First-principles data

formula & space group & case & experiment & functional & remark & result \\
\hline
Sc2Ti4Al3C3 & C2/c & - & - & r²SCAN & - & main component V$_{zz}$ of the EFG tensor at Sc 2.49 ×10²¹ V/m²; asymmetry parameter of the electric field gradient at Sc 0.15; modulus of the scandium nuclear quadrupole coupling e²Qq/h 13.3 MHz; maximum scandium nuclear quadrupole resonance (NQR) frequency 2.84 MHz \\
CeCl6Cs2 & P-3m1 & - & - & r2SCAN+rVV10 & - & average Bader charge of Cs 0.88 e; average Bader charge of Ce 2.20 e; average Bader charge of Cl -0.66 e \\
Lu3TaO7 & Pnma & - & - & r²SCAN & - & number of electrons in occupied 2p states per O atom 4.9; normalized first moment of the occupied O 2p projected density of states about the VBM -2.41 eV \\
BaNb(PO$_{4}$)$_{2}$ & C2/m & - & - & r²SCAN & - & net magnetic moment μ 0.0 Bohr magnetons per atom \\
Bi2O3 & R-3c & - & Bi2O3 (bismite, P21/c): density 9200 kg/m³, or 9.2 g/cm³ (298 K) & r²SCAN & elastically unstable & ρ$_{calc}$ 9.58 g cm⁻³ \\
PdAlF6 & P-1 & - & - & r²SCAN & - & density of states effective mass for electrons 36 m_0; N$_{c}$ at room temperature 5.4e+21 cm⁻³; ΔE to next CB (same spin) 0.54 eV; effective mass (holes) 24 m_0; hole density-of-states effective mass 16 m_0; valence band effective density of states N$_{v}$ at room temperature 1.7e+21 cm⁻³ \\
Hf-Pd-Pt compound Hf$_{4}$Pd$_{3}$Pt & Pm & - & - & r²SCAN & - & nearest-neighbour bond length d(Hf–Pd) 2.74 Å; nearest-neighbour bond length d(Hf–Pt) 2.75 Å \\
scandium selenide ScSe & P6$_{3}$/mmc & - & - & r²SCAN & - & real relative permittivity (n² − k²) at 633 nm -3.5; imaginary part of the dielectric function at 633 nm 6.0 \\
rubidium cerium mercury sulfide Rb$_{3}$Ce$_{2}$HgS$_{6}$ & C2/m & - & - & r2SCAN+rVV10 & - & DOS(E$_{F}$) (with SOC) 0.90 per eV per atom \\
lanthanum iridium palladium germanide La$_{2}$Ir$_{4}$PdGe$_{3}$ & P$\bar{4}$m2 & - & - & r²SCAN & - & product of resistivity and electron mean free path along the least favourable axis 64.7 ×10⁻¹⁶ Ω m² \\
Fe-Zn-Al compound Fe$_{15}$ZnAl$_{4}$ & P4/mmm & - & - & r²SCAN & - & nearest-neighbour bond length d(Fe–Al) 2.57 Å; Fe–Fe nearest-neighbor distance 2.57 Å; nearest-neighbour bond length d(Fe–Zn) 2.57 Å \\
Sb(N3)3 & P-1 & 121Sb Mössbauer spectrum & - & r2SCAN+rVV10 & - & Sb isomer shift δ (vs. InSb) -6.82 mm/s; Sb quadrupole coupling constant 12.99 mm/s; main component V$_{zz}$ of the EFG tensor at Sb -29.6 ×10²¹ V/m²; asymmetry parameter of the electric field gradient at Sb 0.13 \\